Computed values

When a C atom (in C6H18N3Si; bonded to 3 H and N; C-N 1.45 Å) of reacted SiH(NMe2)3 (split into C6H18N3Si (on Ir) and H (on Ir)) on bare Ir(111) (coverage 0.98 per nm²) is calculated with PBEsol ΔSCF on r2SCAN+rVV10 geometries (remark: not checked against measurements; other products may be lower; the hole is probably overscreened in this small cell), the EB(C 1s) + Φ(adsorbate-free surface) − EB(C 1s, C bonded to 3 H and N in gas-phase SiH(NMe2)3) is 0.16 eV.

When a 6-atom Mo cluster on bare Si0.5Ge0.5(100), with buckled dimers (p(2×2)) (lowest-lying isomer found, unreacted with the support) is calculated with DFT-PBEsol (remark: the same calculation in r2SCAN+rVV10 missed its lab check; may include a change of the surface itself; an atom lies within the surface; a larger cell may hold a lower, longer shape; rests on an intact structure that is metastable against reacting with the surface), the energy per atom relative to the bulk metal is 1.38 eV, the average binding energy per atom of the supported cluster, free-atom reference (positive = bound) is 5.74 eV and the fragmentation energy, N → 3 + 3 atoms, both fragments adsorbed is 0.76 eV.

We ran rev-vdW-DF2//r2SCAN+rVV10 on the reaction O-H* + RuCp2 → O-Ru(C5H5)* + CpH (RuCp2 = bis(cyclopentadienyl)ruthenium) on amorphous HfO2 film surface with an areal OH density of 6.7/nm² (in-plane cell area 1.19 nm²) (remark: not checked against measurements; one patch of a glass that a learned potential made) and found that its reaction energy before product desorption, relative to the separated reactants is 0.39 eV, its ΔE, separated reactants → separated products is 1.59 eV, its ΔE, separated reactants → separated products, annealed surface is 1.33 eV and its byproduct desorption energy, E_des is 1.20 eV.

When the reaction Al(Me-amd)(CH3)* → Al(CH3)* + Me-amd* on Ni(111) (Me-amd: N,N'-dimethylacetamidinate) is calculated with harmonic transition-state theory on rev-vdW-DF2 (remark: this method missed its lab check on barriers), the log10 of the forward rate constant in s⁻¹ at 200 °C is 8.3, the log10 of the forward rate constant in s⁻¹ at 300 °C is 9.2, the log10 of the forward rate constant in s⁻¹ at 400 °C is 9.9 and the common logarithm of the rate constant of the back reaction in s⁻¹ per site, at 300 °C and unit coverages is 9.6.